Sr₂PbLaI₃ in P4/mmm by r2SCAN+rVV10 => ρ_calc 5.19 g/cm^3, energy relative to competing phases 88 meV per atom, cohesive energy E_c 3.65 eV/atom, N(E_F) 0.05 per eV per atom
Ca2MgCd3 in P63/mmc by DFT (r2SCAN) => ρ_calc 4.80 g/cm^3, energy relative to competing phases -5 meV per atom, cohesive energy E_c 1.84 eV/atom, N(E_F) 0.46 per eV per atom
TlAsS2 in R-3m by r2SCAN+rVV10 => ρ_calc 6.33 g/cm^3, energy relative to competing phases 97 meV per atom, cohesive energy E_c 3.12 eV/atom [experiment: TlAsS2 (phase not stated): density = 5.53 g/cm³]
ScTi2N3 in P63/mmc by DFT (r2SCAN) => ρ_calc 4.99 g/cm^3, energy relative to competing phases 76 meV per atom, cohesive energy E_c 6.58 eV/atom, N(E_F) 0.25 per eV per atom
titanium(IV) oxysulfate in Pnma by DFT (r2SCAN) => ρ_calc 2.76 g/cm^3, energy relative to competing phases 6 meV per atom, cohesive energy E_c 5.33 eV/atom [experiment: TiO(SO4) (orthorhombic, Pmn21): density = 2.96 g/cm³]
RbTlF₂ in Pmmn by DFT (r2SCAN) => ρ_calc 6.23 g/cm^3, energy relative to competing phases 40 meV per atom, cohesive energy E_c 3.48 eV/atom
ScPS4 in P4/nbm by r2SCAN+D4 => ρ_calc 2.70 g/cm^3, energy relative to competing phases 169 meV per atom
Au₂Zn in I4/mmm by DFT (r2SCAN) => ρ_calc 15.64 g/cm^3, energy relative to competing phases 4 meV per atom, cohesive energy E_c 2.94 eV/atom, N(E_F) 0.25 per eV per atom